Computed values

| formula | symmetry | theory | remark | heat of formation [eV/atom] | experiment |
|---|---|---|---|---|---|
| Hf2TiSiGe | Pmc21 | PET-OMat-S (machine-learned potential) | - | -0.74 | - |
| SnPbGe<sub>5</sub>Se<sub>5</sub>Te<sub>2</sub> | Imm2 | GGA-PBEsol | - | -0.23 | - |
| cotunnite-type ZrO2 | Pnma | MACE-MPA-0 (machine-learned potential) | - | -3.43 | ZrO2 (phase not stated): formation enthalpy = -266 kcal/mol |
| ordered Mg<sub>0.25</sub>Zn<sub>0.75</sub>Se<sub>0.125</sub>S<sub>0.375</sub>Te<sub>0.5</sub> | Fmm2 | HSE | - | -0.84 | - |
| α-strontium metasilicate | C2/c | r2SCAN+rVV10 | - | -3.31 | formation enthalpy = -1633.9 kJ/mol (298 K) |
| K<sub>2</sub>Sn<sub>3</sub>Te<sub>5</sub> | C2/m | SevenNet-l3i5+D3(BJ) (machine-learned potential) | - | -0.52 | - |
| OsGa<sub>2</sub> | Fddd | HSE | doubtful: it includes the strain energy of another functional's geometry | -0.31 | - |
| YZn<sub>2</sub>Sn<sub>2</sub> | Cmcm | optPBE-vdW | doubtful: it includes the strain energy of another functional's geometry | -0.34 | - |
| ordered In<sub>0.25</sub>Al<sub>0.625</sub>Ga<sub>0.125</sub>P<sub>0.75</sub>Sb<sub>0.25</sub> | Pm | r²SCAN | - | -0.46 | - |
| RhCoCuAl<sub>3</sub> | Amm2 | r²SCAN | - | -0.62 | - |
| Ta<sub>4</sub>MoVC<sub>6</sub> | C2/m | r2SCAN+rVV10 | doubtful: it includes the strain energy of another functional's geometry | -0.57 | - |
| In2PSb | I-42d | GGA-PBEsol | - | -0.12 | - |